r²SCAN run on LaLiCdAs2 (P3m1), +1.5% biaxial strain in the (0001) plane (remark: doubtful) finished: electron effective mass = 0.24 m_e
LAK run on ScAu4As2 (P4_2/mnm) (remark: doubtful: it includes the strain energy of another functional's geometry) finished: formation energy = 0.0 eV/atom
r2SCAN+D3(BJ) run on Zr3S3Se2Te (Cm), -4.5% biaxial strain in the (001) plane finished: longest distance from Se to its first shell of neighbours = 2.684 Å, strain normal to the (001) plane = 2.499 %
GGA-PBEsol run on SmFe2C2 (I4/mmm), -1.5% biaxial strain in the (100) plane finished: volume = 11 Å³/atom